We ran r2SCAN meta-GGA on a neutral As vacancy in PdAs2 (space group Pa-3) (24-atom cell) and found that its density of states within about 0.4 eV of the Fermi level is 0.255 states/eV per atom.